Calculated properties

* Ta3NbIr5 intermetallic in Imm2: DFT-r2SCAN (remark: doubtful: the cells may differ in a second way, such as a distortion that only some of them made, so their differences needn't come from the stated change) cell parameter a 3.927 Å, b-axis length 8.349 Å, c-axis length 8.681 Å
* titanium vanadium carbide Ti2VC2 in C2/m: PET-OMAD-S (machine-learned potential) frequency of the lowest Γ-point optical mode (negative values denote imaginary frequencies) 174.2 1/cm
* Ir4Ni5 intermetallic in I4/mmm, neutral V_Ir, 27-atom cell, Ni-rich: r²SCAN+rVV10 defect formation energy 2.2 eV
* Ge7Si3C4 in Cm, neutral V_Ge (site 3 of 7), 42-atom cell, from the pure elements: r²SCAN+D3(BJ) defect formation energy 2.4 eV
* Zr2Ge3SiN8 in R3m, Sb_Si, 1 in 4: DFT-r2SCAN cell spin magnetic moment 0.998 μB, largest local spin magnetic moment μ_spin 0.280 μB
* titanium telluride Ti5Te in Cmmm, (100)-oriented surface, 6.0 Å film: r²SCAN+SOC WF 3.8 eV
* SbBrCl3 in P1, neutral V_Cl (site 4 of 6), 30-atom cell, from the pure elements: HSE06+D3(BJ) (remark: doubtful: it includes the strain energy of another functional's geometry) defect formation energy 1.4 eV
* TiTa6Nb2 intermetallic in P-3m1, Mn_Nb, 1 in 8: DFT-r2SCAN cell parameter a 4.631 Å, c-axis length 8.581 Å, doped-site bond distance d_avg, averaged over the 8 nearest neighbours 2.758 Å, change in cell volume per atom -1.134 %
* PbSnSSe in P21/m, neutral Pb_i, 32-atom cell, from the pure elements: DFT-HSE06 (remark: doubtful: it includes the strain energy of another functional's geometry) defect formation energy 2.2 eV
* aluminum gallium nitride AlGa2N3 in Cmc21, (100)-oriented surface, 9.5 Å film: DFT-PBEsol electron affinity (EA) 3.7 eV
* SrCa2Zn2 intermetallic in C2/m, La_Sr, 1 in 5: DFT-HSE06 DOS within ~0.4 eV of E_F 0.700 states/eV per atom
* MgYAu4Al2 intermetallic in R-3m: AM05 DOS within ~0.4 eV of E_F 0.369 states/eV per atom